DFT results

## Ba$_7$BiSb$_2$O$_2$ [No. 139], neutral vacant O site, 24-atom host supercell, chemical potentials taken from the elemental phases
r2SCAN+D3(BJ) results
defect formation energy: 6.84 eV